First-principles data

1. Cu4Zn2SiGeSe6Te2 (space group Pm): r²SCAN energy of mixing from Cu2ZnSiSe3Te and Cu2ZnGeSe3Te in the Cm structure 0.788 meV/atom